First-principles data

HSE06 hybrid DFT gives MgSn4SeTe4 (I4mm) a calculated electronic band gap of 0.19 eV.
OFR2 predicts that rhombohedral KNaLiP (R3m, #160) has a formation energy from the elements of -0.43 eV/atom.